compound	space group	system	method	remark	result
TiHf2N2	R-3m	shear strain of +3.38% between the [0001] and [1-100] directions	HSE03+SOC	doubtful: the average over energy may be far from the value at the Fermi level itself, and can even change the other way	DOS within ~0.2 eV of EF 0.313 states/eV per atom
HfNbO4	I-4m2	at 8 GPa	HSE03	-	DOS within ~0.2 eV of EF 0.572 states/eV per atom
SnTa	I4/mmm	lattice parameters set to VSn values	DFT (LDA)	-	DOS within ~0.2 eV of EF 0.789 states/eV per atom; average electron speed at the Fermi level 4.044 10⁵ m/s
L12 Ir3Ta	-	-	DFT (r2SCAN)	-	DOS within ~0.2 eV of EF 0.309 states/eV per atom; average electron speed at the Fermi level 6.701 10⁵ m/s; isotropically averaged Drude plasma energy 5.364 eV; orientation-averaged ρλ product 13.86 10⁻¹⁶ Ω m²
AlGa2N2P	P3m1	+2% (11-20) biaxial strain	DFT (PBEsol)	-	DOS within ~0.2 eV of EF 0.110 states/eV per atom; isotropically averaged Drude plasma energy 2.264 eV; orientation-averaged ρλ product 51.08 10⁻¹⁶ Ω m²; strain energy 9.706 meV/atom; mean in-plane normal stress in the tension-positive convention 5.373 GPa
anti-ThCr2Si2-type Er2BiO2	I4/mmm	-	DFT (PBEsol)	-	DOS within ~0.2 eV of EF 2.329 states/eV per atom; DOS spin polarization near EF -94.23 %; maximum local spin moment 2.719 μB
gamma-TiCu	P4/nmm	-	DFT (LDA)	-	DOS within ~0.2 eV of EF 0.622 states/eV per atom; average electron speed at the Fermi level 3.872 10⁵ m/s
Zr2PdAuCu2In2	P-4m2	on the lattice of Zr2PdNiCu2In2	HSE12s	-	DOS within ~0.2 eV of EF 0.178 states/eV per atom
CuPt2Ir	Pmmm	-	optB88-vdW	-	DOS within ~0.2 eV of EF 1.175 states/eV per atom; average electron speed at the Fermi level 2.679 10⁵ m/s
A15 PtV3	-	-	WC	-	DOS within ~0.2 eV of EF 1.457 states/eV per atom
PtMgP	P-6m2	-	TM	-	DOS within ~0.2 eV of EF 0.328 states/eV per atom; average electron speed at the Fermi level 8.588 10⁵ m/s
In3Ni2	P-3m1	+2% (11-20) biaxial strain	r²SCAN+rVV10	-	DOS within ~0.2 eV of EF 0.310 states/eV per atom; mean in-plane normal stress in the tension-positive convention 3.662 GPa
RuTa3	Fm-3m	lattice parameters set to Ta3Nb values	HSEsol	-	DOS within ~0.2 eV of EF 0.630 states/eV per atom; average electron speed at the Fermi level 4.655 10⁵ m/s
Cd3PtBa	I4mm	-	r²SCAN+D3(BJ)	-	DOS within ~0.2 eV of EF 0.463 states/eV per atom
NiAl	Pmmn	-	DFT (PBEsol)	-	DOS within ~0.2 eV of EF 0.601 states/eV per atom; average electron speed at the Fermi level 4.683 10⁵ m/s
V2In	I4/mmm	-	hybrid DFT (HSE06)	-	DOS within ~0.2 eV of EF 0.434 states/eV per atom; average electron speed at the Fermi level 5.499 10⁵ m/s; polycrystalline shear modulus in the Voigt-Reuss-Hill approximation 96.94 GPa; Young's modulus E in the Hill approximation 239.2 GPa; C11 267.0 GPa; C12 118.7 GPa